Calculated properties

CrTiCl6 [C2], nanosheet, 2 layers / rev-vdW-DF2 / mean nearest-neighbor separation: 2.369 angstrom / height difference Δz between the highest and lowest atoms: 8.532 angstrom / average layer-to-layer distance: 5.809 angstrom
Cd5S3Te2 [I-4m2], (100) surface, 4.4 Å film / DFT-PBE / mean nearest-neighbor separation: 2.577 angstrom / separation of the film's two opposite outermost atomic planes: 3.600 angstrom / shortest interatomic contact: 2.478 angstrom
Nb2AlC MAX phase [P63/mmc], (10-10) surface, 10.7 Å film / DFT-PBEsol / mean nearest-neighbor separation: 2.300 angstrom / separation of the film's two opposite outermost atomic planes: 9.360 angstrom / shortest interatomic contact: 2.111 angstrom
AlGaInAs3(11-20) surface [P3m1], 4.1 Å film / DFT (LDA) / mean nearest-neighbor separation: 2.419 angstrom / separation of the film's two opposite outermost atomic planes: 2.796 angstrom / shortest interatomic contact: 2.383 angstrom
SnZnO3(100) surface [C2/m], 18.9 Å film / DFT-PBE / mean nearest-neighbor separation: 1.984 angstrom / separation of the film's two opposite outermost atomic planes: 16.98 angstrom / shortest interatomic contact: 1.924 angstrom
epsilon-SnAg3(100) surface [Pmmn], 7.2 Å film / DFT-r2SCAN / mean nearest-neighbor separation: 2.940 angstrom / separation of the film's two opposite outermost atomic planes: 5.091 angstrom / shortest interatomic contact: 2.881 angstrom
pyrite-type PdSe2(110) surface, 4.4 Å film / DFT-PBE / mean nearest-neighbor separation: 2.401 angstrom / separation of the film's two opposite outermost atomic planes: 4.933 angstrom / shortest interatomic contact: 2.373 angstrom
W2MoSi6 [C222], (001) surface, 6.6 Å film / DFT-PBEsol / mean nearest-neighbor separation: 2.516 angstrom / separation of the film's two opposite outermost atomic planes: 4.523 angstrom / shortest interatomic contact: 2.442 angstrom
β-Si3N4(0001) surface [P6_3/m], 4.4 Å film / DFT-PBEsol / mean nearest-neighbor separation: 1.676 angstrom / separation of the film's two opposite outermost atomic planes: 3.634 angstrom / shortest interatomic contact: 1.619 angstrom
rutile CrO2(001) surface, 7.2 Å film / DFT-PBEsol / mean nearest-neighbor separation: 1.776 angstrom / separation of the film's two opposite outermost atomic planes: 6.235 angstrom / shortest interatomic contact: 1.699 angstrom
SiO2, (001) film, about 9 Å thick, with S for the outermost O / DFT-PBEsol / mean nearest-neighbor separation: 1.662 angstrom / substituent–host nearest-neighbor distance in the film: 1.937 angstrom
CrAuS2(11-20) surface [R-3m], 7.1 Å film / DFT-PBE / mean nearest-neighbor separation: 2.311 angstrom / separation of the film's two opposite outermost atomic planes: 5.393 angstrom / shortest interatomic contact: 2.276 angstrom
InAs, (10-10)-oriented film, about 8 Å thick, with P for the outermost As / DFT-PBE / mean nearest-neighbor separation: 2.563 angstrom / height difference Δz between the highest and lowest atoms: 5.334 angstrom / substituent–host nearest-neighbor distance in the film: 2.494 angstrom
MnP-type NiSi [Pnma], (100) surface, 7.7 Å film / DFT-PBE / mean nearest-neighbor separation: 2.284 angstrom / separation of the film's two opposite outermost atomic planes: 6.742 angstrom / shortest interatomic contact: 2.249 angstrom
AgAu3Pd2(010) surface [C2/m], 12.8 Å film / DFT-r2SCAN / mean nearest-neighbor separation: 2.800 angstrom / separation of the film's two opposite outermost atomic planes: 11.38 angstrom / shortest interatomic contact: 2.748 angstrom
AuRbS(100) surface [Cmcm], 13.2 Å film / DFT-PBEsol / mean nearest-neighbor separation: 2.636 angstrom / separation of the film's two opposite outermost atomic planes: 9.997 angstrom / shortest interatomic contact: 2.302 angstrom